PdNiCu2(11-20) surface (R-3m), 5.2 Å thick layer
functional: HSEsol
remark: doubtful: it includes the strain energy of another functional's geometry
surface energy γ: 1.73 J/m²

Ac4CoCl5(100) surface (Immm), 4.0 Å thick layer
functional: r²SCAN+rVV10
surface energy γ: 0.62 J/m²

Y5PtZn4(101) surface (P4/mmm), 13.8 Å thick layer
functional: PET-OMat-S (machine-learned potential)
surface energy γ: 1.05 J/m²

NiAu4Zn3(110) surface (P4/mmm), 8.8 Å thick layer
functional: PET-OMat-S (machine-learned potential)
surface energy γ: 0.78 J/m²